Simulation summary

amorphous In-Ga-Zn oxide (In:Ga:Zn = 5:1:6), O atom (neighbours Ga at 1.88 Å (which has 4 O), Zn at 2.00 Å (4 O), Zn at 2.01 Å (4 O), Zn at 2.18 Å (4 O)), defect-free, quenched sample 1, 1 eV broadening, energy scale calibrated to ZnO's measured peak
functional: r2SCAN with a full core hole
remark: such values missed their lab check; a learned potential made the glass
O K-edge absorption threshold (taken at a cross-section of 0.25 Mb): 532.63 eV
absorption-weighted mean photon energy ⟨E⟩ at the O K edge from 528 to 548 eV: 538.53 eV
O K-edge NEXAFS peak position (1st of 3): 534.6 eV
position of the 2nd of 3 oxygen K-edge absorption peaks: 537.0 eV
O K-edge photoabsorption peak location (no. 3 of 3): 546.8 eV